Q: What does r²SCAN+rVV10 give for a surface Co atom (bonded to 9 Co, and to Cl and W of the adsorbate; 0.1 Å above the adsorbate-free surface's top heavy atom; one of 2 alike) beside reacted WOCl4 (split into Cl3OW (on Co) and Cl (on Co)) on pristine Co(0001) (coverage = 1.19/nm2) (remark: other products may be lower)?
A: The minimum bond distance r_min(Co–Co) is 2.41 Å, the longest Co–Co bond length is 2.53 Å, the length of the Co-Cl bond to the adsorbed species is 2.38 Å and the length of the Co-W bond to the adsorbed species is 3.16 Å.